Calculated properties

According to RPBE on r²SCAN geometries, Ag diffusing by the vacancy mechanism in copper (Cu) [Fm3̄m, #225] (on Cu's site, paired with a vacancy of Cu) (remark: not checked against measurements) has a barrier to long-range 3D migration of 0.67 eV, a highest saddle-point energy for solute jumps, relative to the most stable solute–vacancy pair of 0.53 eV and an E_b(solute–vacancy), with E_b > 0 for attraction of 0.13 eV.

According to PBEsol (partly with r²SCAN force constants) + T-matrix and Boltzmann transport, Mg at an interstitial site in beta-silicon nitride (charge +2, no free-carrier scattering, 1e20 defects/cm³) (remark: the same calculation in r2SCAN missed its lab check on dopants that give free carriers; the defect's scattering is probably a little low; this method makes the pure crystal's conductivity far too high; rough, as an atom is too loosely held to be harmonic) has a mean phonon-defect scattering rate τ⁻¹ at 2 THz from the force-constant perturbation V_K alone of 0.80 ns⁻¹, a mean phonon-defect scattering rate τ⁻¹ at 3 THz from the force-constant perturbation V_K alone of 6.7 ns⁻¹, a mean phonon-defect scattering rate τ⁻¹ at 4 THz from the force-constant perturbation V_K alone of 6.2 ns⁻¹, a mean phonon-defect scattering rate τ⁻¹ at 6 THz from the force-constant perturbation V_K alone of 20 ns⁻¹, a mean phonon-defect scattering rate τ⁻¹ at 8 THz from the force-constant perturbation V_K alone of 39 ns⁻¹ and a mean phonon-defect scattering rate τ⁻¹ at 12 THz from the force-constant perturbation V_K alone of 58 ns⁻¹.

At the PBEsol on rescaled r²SCAN geometries (VASP) level, Be on Ru's site at the intrinsic stacking fault on (111) in ruthenium (Ru) [Fm3̄m, #225] (relative to its site in the bulk) (remark: not checked against measurements) shows a relative energy of the site with local hexagonal stacking at a distance of 1.1 Å from the middle of the fault of 0.121 eV, a segregation energy in a cubic-stacked layer 3.2 Å from the fault centre of 0.029 eV and a segregation energy in a cubic-stacked layer 5.4 Å from the fault centre of -0.066 eV.

According to r²SCAN+rVV10, wurtzite AlN with Sb on 33.3% of the cation sites (stress-free, one quasi-random Al32Sb16N48 cell) has a mass per unit volume of 4.869 g cm⁻³.